Computed values

r2SCAN+rVV10 gives zirconium on the aluminum site in tetragonal Al2 As1 Sb1 in #115 (alloy with ordered site occupancies) a Bader charge of the Zr atom (defect charge +1) of 1.69 e.

r2SCAN+rVV10 gives a top Zr atom (originally bonded to 6 F; already out on the surface, 6.4 Å from its lattice site) carrying 1 CH3 (the surface has 1 F fewer) on fluorinated monoclinic ZrO2(-111), with 18.0 F per nm² (in a rebuilt form of the surface, 1.33 nm² cell) (remark: includes a rearrangement of the surface; the surface has many rebuilt forms, and lower ones may exist; the surface is metastable, as it has a lower form) a Bader charge of the Zr atom of 2.64 e, a total Bader charge of the ligands of -0.38 e, an outward displacement of the Zr atom of -2.68 Å, a length of the Zr atom's shortest bond to the surface of 2.04 Å and a number of the Zr atom's remaining bonds to the surface of 7.

r2SCAN+rVV10 predicts that the added Zr atom (originally bonded to 6 F) carrying 4 H (the surface has 4 F fewer) on β-ZrF$_4$(100) with one added ZrF$_4$ unit (1.54 nm² surface cell) has a Bader charge of the Zr atom of 2.54 e, a total Bader charge of the ligands of -1.99 e, an outward displacement of the Zr atom of -0.90 Å, a length of the Zr atom's shortest bond to the surface of 2.13 Å and a number of the Zr atom's remaining bonds to the surface of 3.

r2SCAN+rVV10 gives the added Zr atom (originally bonded to 6 F) carrying 2 NMe3 on β-ZrF$_4$(100) with one added ZrF$_4$ unit (1.54 nm² surface cell) a Bader charge of the Zr atom of 2.77 e, a total Bader charge of the ligands of 0.33 e, an outward displacement of the Zr atom of 0.38 Å, a length of the Zr atom's shortest bond to the surface of 2.15 Å and a number of the Zr atom's remaining bonds to the surface of 4.